Simulation summary

With RPBE, we obtain for the (001) surface of Cu3Ga (Pmmn) (slab: large) (remark: relaxed again to a volume 8% larger than its try's) an energy of hydrogen adsorption with the revised Perdew–Burke–Ernzerhof (RPBE) functional of -0.05 eV, a DFT-RPBE CH₃ adsorption energy of 1.11 eV and a H adsorption energy minus CH₃ adsorption energy (RPBE) of -1.16 eV.
With r2SCANh, we obtain for Sr5Cu12MnSi6Se24 (C2) (remark: the magnetic order is undecided) a maximum local magnetic moment of 4.41 Bohr magnetons and a saturation magnetization of 0.05 T.
With HSE06, we obtain for Zn₃FeTa₂N₆ (P2₁, #4) a calculated direct band gap of 2.34 eV and a calculated band gap in the presence of spin-orbit coupling of 2.24 eV.
Calculations on Ti₂InN (R3̄m, #166) with r2SCAN yield a formation energy from the elements of -1.18 eV atom⁻¹.
With r2SCAN, we obtain for a (011̄1)-oriented surface of Ca₂Ag₁₇ (R3̄m, #166) a surface energy per unit area of 0.88 J m-2.
Calculations on MgHfO3 (R-3) with HSE06 yield a calculated direct band gap of 6.80 eV and a volumetric mass density of 7.25 g/cc.
Calculations on SiSbH (P-3m1) with r2SCAN+D4 yield a magnetic moment per atom of 0.00 μB per atom.
Calculations on a (202̄1)-oriented surface of PtIn (P6₃/mmc, #194) with r2SCAN yield a surface energy per unit area of 1.15 J m-2.
Calculations on the (010) surface of BaRhPdBi2 (P21/m) with r2SCAN+rVV10 yield a work function Φ of 3.74 eV.
With r2SCAN, we obtain for CuIn₄Nb₅O₂₀ (P1̄, #2) an atomic volume of 11.8 Å3/atom.
Calculations on Ni₃MnO₅ (C2/m, #12) with r2SCAN+U yield a formation energy from the elements of -1.43 eV atom⁻¹.
With HSE06, we obtain for ZrC₅₃ (F4̄3m, #216) an atomic volume of 5.9 Å3/atom.